* Y6TeO12 [R-3], Cl substitutional on O (ClO), site 18f at 0.04 0.18 0.89: HSE06 hybrid DFT (+/-) charge transition level above the VBM 3.00 eV, (+/-) charge transition level below the CBM 1.75 eV
* Sr2MnMoO6 [I4/m], (001) surface, outermost layer MnMoO4, subsurface O, from the bulk band edges: r2SCAN+U CBM depth below vacuum 4.11 eV
* diamond cubic Si [Fd-3m], Pt on Si's site next to interstitial Si: r2SCAN meta-GGA (remark: Pt_Si–Si_i(+1) has rearranged away from the named sites) E_bind for Pt_Si[0] + Si_i[+] ⇌ (Pt_Si–Si_i)[+] (isolated defects minus complex) 2.94 eV
* Ti4CN3 [Pm-3m], (210) surface, outermost layer Ti2CN, subsurface Ti2N2 and, on the other side, outermost layer Ti2N2, subsurface Ti2CN: r2SCAN meta-GGA average surface energy 2.39 J m⁻², mean surface stress (fxx + fyy)/2 (tension positive) 1.5 N/m
* AgB4O6F [C2], (001) surface, ending in O over BO, from the bulk band edges: r2SCAN meta-GGA valence band maximum below the vacuum level 6.29 eV
* zinc-blende InP, (100) surface, outermost layer half a layer of In, subsurface P, from the bulk band edges: HSE06 hybrid DFT valence band maximum below the vacuum level 5.10 eV; vs experiment: ionisation energy = 5.65 eV ((100) face, cleaned and annealed surface, UV photoemission)
* Mg2Al2S5 [P-3m1], N substitutional on S (NS), site 2d at 1/3 2/3 0.39: r2SCAN+rVV10 with HSE06 band edges (remark: further charges may be stable) (0/-) charge transition level above the VBM 0.59 eV, (0/-) charge transition level below the CBM 2.35 eV
* ScInS3 [Cmc21], Mg substitutional on Sc (MgSc): HSE06 hybrid DFT (+/-) charge transition level above the VBM 0.30 eV, (+/-) charge transition level below the CBM 2.38 eV